First-principles data

When Ca2La4Co3Ni in Cm, monoclinic is calculated with vdW-DF-cx (remark: doubtful: it includes the strain energy of another functional's geometry), the formation energy is 0.01 eV/atom.

We ran PBEsol on MgSbSe2I in C2/m, monoclinic (uniaxial strain ε = -1.6% along [100]) and found that its strain energy is 0.910 meV/atom and its applied uniaxial stress (σ > 0 for tension) is -0.678 GPa.

When Hf4AsSnN2 in P-6m2 (on the lattice of Hf4AuSnN2) is calculated with WC, the electronic density of states near the Fermi level (within about 0.2 eV) is 0.402 states/eV per atom.

We ran rVV10 on RuAlCl6 in R-3m, rhombohedral (uniaxial strain ε = -1% along [0001]) (remark: not the ground state) and found that its atomic volume is 30.0 Å³/atom.

When MgAg2SnSe4 in I-42m, tetragonal ((100) in-plane biaxial strain of -0.5%) is calculated with rMS-RPBEl, the computed lowest direct band-gap energy E_dir is 0.244 eV.

When BeTe in R-3m, rhombohedral is calculated with HSE06+D3, the computed band gap Eg is 2.51 eV. In experiments on BeTe (zinc blende, F-43m), the band gap is 2.8 eV (300 K, indirect, optical reflection).

We ran r2SCAN+rVV10 on WTlOBr4 in C2/m and found that its atomic volume is 25.9 Å³/atom.

We ran HISS on Pb3SnTe4 in P4/mmm, tetragonal and found that its computed band gap Eg is 0.79 eV.

We ran PBEsol on La3CaMg2 in P4/mmm, tetragonal and found that its ρλ product along [001] is 88.00 10⁻¹⁶ Ω m², its ν (Hill average) is 0.247, its polycrystalline P-wave velocity is 3.553 km/s, its polycrystalline shear wave velocity is 2.061 km/s and its θD from the mean sound velocity is 213.5 K.

When HfTa2 in P-6m2, hexagonal is calculated with SCAN, the formation energy is 0.25 eV/atom.

We ran r2SCAN+D3(BJ) on BeSe in P-3m1, trigonal and found that its E − EZB is 113.2 meV/atom.

We ran HSE06 on Y2AgGe in Amm2, orthorhombic and found that its lowest zone-centre optic mode frequency (negative when imaginary) is 89.27 cm^-1.

When KNa2Au3Sb2 in R-3m, rhombohedral is calculated with PET-OMAD-S (machine-learned potential), the shear modulus (VRH average) is 14.45 GPa, the VRH Young's modulus is 37.30 GPa, the elastic stiffness coefficient c11 is 49.53 GPa, the elastic stiffness coefficient c12 is 23.65 GPa, the elastic stiffness coefficient c13 is 20.07 GPa and the elastic stiffness coefficient c33 is 42.68 GPa.

We ran PBEsol on Hf3NbCN3 in I4mm, tetragonal and found that its incompressibility is 280 GPa.

When SrI2 in P-62m is calculated with MACE-MPA-0 (machine-learned potential), the formation energy is -1.81 eV/atom. Experiment gives SrI2 (Pbca) a formation enthalpy of -558.1 kJ/mol (298 K).

We ran PBEsol on Mg4Cd2TeSe5 in P1 and found that its a-axis length is 7.418 Å, its unit-cell edge length b is 7.420 Å, its c-axis length is 7.429 Å, its crystallographic density Dx is 4.199 g/cm^3, its mean distance to the closest neighbouring atom is 2.595 Å and its distance from magnesium to the closest atom in its first coordination shell is 2.557 Å.

We ran PBEsol on GaAl2AsSb2 in P3m1, trigonal and found that its formation energy is -0.17 eV/atom.

When MgWN2 in P63mc, hexagonal is calculated with BEEF-vdW, the formation energy is -0.54 eV/atom.

We ran r2SCAN on Ru3Pt2Ni in P4/mmm, tetragonal and found that its a-axis length is 2.686 Å, its c-axis length is 11.30 Å, its crystallographic density Dx is 15.32 g/cm^3, its mean distance to the closest neighbouring atom is 2.611 Å, its distance from platinum to the closest atom in its first coordination shell is 2.686 Å and its longest Pt bond length in the first coordination shell is 2.756 Å.

We ran r2SCAN on Zr2AlO in P63/mmc, hexagonal and found that its electron-phonon resistivity at 300 K is 68.5 uOhm cm.

We ran PBEsol on In2Ga2PAs3 in R3m, rhombohedral ((10-10) in-plane biaxial strain of +3%) and found that its lowest zone-centre optic mode frequency (negative when imaginary) is 38.17 cm^-1.

When NiCu2 in P-3m1, trigonal (uniaxially strained by +2.25% along [11-20], zero transverse strain) is calculated with PBEsol (remark: without LO-TO splitting), the highest optical phonon frequency at Γ is 258 cm^-1.

When CaIn2O4 in P21/m, monoclinic is calculated with PBEsol, the polycrystalline shear wave velocity is 2.626 km/s and the θD from the mean sound velocity is 362.9 K.

We ran HSEsol on CoSnCl5F in P1 and found that its atomic volume is 20.9 Å³/atom.

We ran PBEsol on W3P2N in R32 and found that its atomic volume is 13.0 Å³/atom.

We ran HSE06 on CuInSn in P42/mmc, tetragonal (remark: without LO-TO splitting) and found that its highest optical phonon frequency at Γ is 163 cm^-1.

When In2Ga4P3Bi3 in P3m1, trigonal is calculated with PBEsol, the lowest zone-centre optic mode frequency (negative when imaginary) is 18.54 cm^-1.

We ran r2SCAN+D3(BJ) on monoclinic SiAs (pressure: 3 GPa) and found that its longest As bond length in the first coordination shell is 2.385 Å and its (V − V0)/V0 is -8.235 %.

When BaZnOPo in P63mc is calculated with TASK, the mh* (harmonic average over directions) is 0.306 mₑ.

When Ni3InSnSe2 in R-3m, rhombohedral is calculated with PET-OMat-S (machine-learned potential), the shear modulus (VRH average) is 35.00 GPa, the VRH Young's modulus is 91.37 GPa, the elastic stiffness coefficient c11 is 117.4 GPa, the elastic stiffness coefficient c12 is 50.92 GPa, the elastic stiffness coefficient c13 is 60.31 GPa and the elastic stiffness coefficient c33 is 128.9 GPa.

When WMoIrNi in Pmmm, orthorhombic is calculated with r2SCAN, the crystallographic density Dx is 15.79 g/cm^3, the mean distance to the closest neighbouring atom is 2.670 Å, the a-axis length is 3.762 Å, the unit-cell edge length b is 3.791 Å, the c-axis length is 3.914 Å and the ⟨dNN⟩ (Ni site, 12-fold coordination) is 2.703 Å.

When GeSi2 in Imma, orthorhombic is calculated with PBEsol (remark: without LO-TO splitting), the highest optical phonon frequency at Γ is 495 cm^-1.